First-principles data

At the r2SCAN level, La4Ti26N39 (space group P-1) shows a rigidity modulus of 83 GPa and a Young modulus of 214 GPa.

At the r2SCAN level, Zn3BN3 (space group P63/mmc) shows a rigidity modulus of 42 GPa and a Young modulus of 115 GPa.

According to r2SCAN, Zr2Al4C5 (space group R-3m) has a rigidity modulus of 138 GPa and a Young modulus of 335 GPa.

At the r2SCAN level, orthorhombic NiWB (space group #62) shows a rigidity modulus of 177 GPa and a Young modulus of 451 GPa.

According to r2SCAN+rVV10, rhombohedral AlNaTe2 (space group #146) has a rigidity modulus of 6 GPa and a Young modulus of 17 GPa.

According to r2SCAN, NiP2 (space group C2/c) has a rigidity modulus of 81 GPa and a Young modulus of 201 GPa.

At the r2SCAN level, orthorhombic AlRu2Fe2Ti2SiH (space group #47) shows a rigidity modulus of 135 GPa and a Young modulus of 332 GPa.

According to LDA, orthorhombic LiCsB2C14 (space group #47) has a rigidity modulus of 75 GPa and a Young modulus of 187 GPa.

According to r2SCAN, trigonal Hf6Sc9BaRb2N18 (space group #162) has a rigidity modulus of 125 GPa and a Young modulus of 306 GPa.

According to r2SCAN, monoclinic Cu2NdO4 (space group #15) has a rigidity modulus of 61 GPa and a Young modulus of 162 GPa.

According to r2SCAN, trigonal Ta3Ti17KC14O10 (space group #164) has a rigidity modulus of 59 GPa and a Young modulus of 149 GPa.

According to r2SCAN, 2-manganese tetraphosphide has a rigidity modulus of 125 GPa and a Young modulus of 291 GPa.

At the r2SCAN level, orthorhombic Zn9CuNi12RbSb2 (space group #25) shows a rigidity modulus of 41 GPa and a Young modulus of 106 GPa.

At the r2SCAN level, cubic Ni8LaP24 (space group #200) shows a rigidity modulus of 87 GPa and a Young modulus of 212 GPa.

According to r2SCAN, Hf2GeB2 (space group P63/mmc) has a rigidity modulus of 136 GPa and a Young modulus of 326 GPa.

At the r2SCAN+rVV10 level, hexagonal ZnKAs (space group #194) shows a rigidity modulus of 28 GPa and a Young modulus of 67 GPa.